DFT results

Calculations on YbPtZn (space group Pnma, no. 62) with DFT (r2SCAN) yield a colour parameter L* of 80, a CIE 1976 a* coordinate of 1, a b* value of 6 and a CIELAB chroma C* of 6.
Calculations on C18H14Cl2PdSe2 (space group P-1, no. 2) with r2SCAN+rVV10 yield a formation energy of -0.02 eV/atom.
With DFT (r2SCAN), we obtain for Ti5V (space group Amm2, no. 38) a formation energy of 0.04 eV/atom.
Calculations on FrMoCl6 (space group C2/c) with r2SCAN+U+rVV10 yield an energy separation between the spin-up and spin-down valence band maxima of 0.67 eV and a spin splitting between the conduction band edges of 0.74 eV.